Computed values

According to rev-vdW-DF2, an ordered monolayer of the amine C18H39N (R-NH2 → RNH2*, R = octadecyl) on pristine (111) facet of Ir (molecular coverage 3.93 nm⁻², 1 per periodic cell) (remark: this kind of calculation missed its lab check; such changes were mostly too negative) has a work function change upon coating of -3.12 eV.
According to r2SCAN on HSE06 geometries, Hf incorporated on the Y sublattice paired with Zr incorporated on the Y sublattice in C-type Y2O3 (charge +1, spin 1/2, on the Y site with 6 O at a mean 2.28 Å and the Y site with 6 O at a mean 2.28 Å, about C1 symmetry, nucleus: Y with 6 O at 2.23 to 2.44 Å, 3.82 Å from the atom with the most spin) (remark: hardly checked against measurements for such a metal; the isotropic part lacks core polarization) has a ⁸⁹Y Fermi contact coupling a_iso of -18.6 MHz and an A_dip(⁸⁹Y) (A∥ = A_iso + 2A_dip) of -2.88 MHz.